DFT results

Task: estimate the DFT (r2SCAN) result for the (100) face of Sr₂PdIrO₆ [C2/m] (outermost layer Sr, subsurface O).
Answer: tensile surface stress averaged over directions -0.3 N/m

Task: estimate the r2SCAN+U result for the (010) face of Sr₂Ni(SeO₃)₃ [P1̄] (outermost layer O, subsurface SrSe).
Answer: tensile surface stress averaged over directions -0.4 N/m

Task: estimate the DFT (r2SCAN) result for the (121) surface of MnPd4 [I4/m] (ending in MnPd4 over MnPd4).
Answer: tensile surface stress averaged over directions 2.0 N/m

Task: estimate the DFT (r2SCAN) result for the (102) face of MoGe₂ [Pnma] (outermost layer Ge, subsurface Ge and Ge).
Answer: tensile surface stress averaged over directions 2.5 N/m

Q: What does DFT (r2SCAN) give for the (101̄0) face of LaIr₃Ge₂ [P6/mmm] (outermost layer a half layer of LaIr, subsurface Ge)?
A: The tensile surface stress averaged over directions is 2.2 N/m.

Q: What does DFT (r2SCAN) give for the (101̄0) face of Cr₂N [P3̄1m] (outermost layer Cr₂N, subsurface Cr₂N and Cr₂N)?
A: The tensile surface stress averaged over directions is 1.2 N/m.

Q: What does DFT (r2SCAN) give for the (103) surface of NdAu2Ge2 [I4/mmm] (ending in Au over Ge)?
A: The tensile surface stress averaged over directions is 1.6 N/m.

Task: estimate the DFT (r2SCAN) result for the (001) face of Sr₂RuO₅ [Pnma] (outermost layer Sr, subsurface O).
Answer: tensile surface stress averaged over directions 0.1 N/m

Q: What does DFT (r2SCAN) give for the (001) face of B19 MoPt (outermost layer Pt, subsurface Mo)?
A: The tensile surface stress averaged over directions is 1.6 N/m.

Task: estimate the DFT (r2SCAN) result for the (010) face of SrRu₃O₉ [P2₁/m] (outermost layer a half layer of SrO₃, subsurface 3 O).
Answer: tensile surface stress averaged over directions 1.4 N/m

Q: What does r2SCAN+rVV10 give for the (010) surface of TaS4 [C2/c] (ending in S over 2 S)?
A: The tensile surface stress averaged over directions is 0.1 N/m.

Task: estimate the DFT (r2SCAN) result for the (110) face of Au₄Ga [Cmmm] (outermost layer Au, subsurface Au and Ga).
Answer: tensile surface stress averaged over directions 1.2 N/m